Calculated properties

At the DFT-r2SCAN level, LaYO3 in P3m1 (-1.5% biaxial strain in the (0001) plane) shows a lowest optical phonon at the zone centre (negative if imaginary) of 119.8 cm⁻¹, a mean lattice thermal conductivity at 300 K of 5.262 W/(m K), a lattice thermal conductivity across the c axis at 300 K of 5.276 W/(m K), a lattice thermal conductivity along the c axis at 300 K of 5.234 W/(m K) and a mean lattice thermal conductivity at 300 K with a single isotope of each element of 5.263 W/(m K). According to DFT-HSE06, YZnGa in P63mc (under 12 GPa) has a calculated band gap of 0.00 eV. According to DFT-r2SCAN, La2Fe2Al2C in C2/m (+0.8% (001) biaxial strain) (remark: without LO-TO splitting) has a highest zone-center phonon frequency of 835 cm⁻¹. According to mBEEF, Cd2La2Sb2N in I4/mmm has a volume of 25.9 Å³ per atom.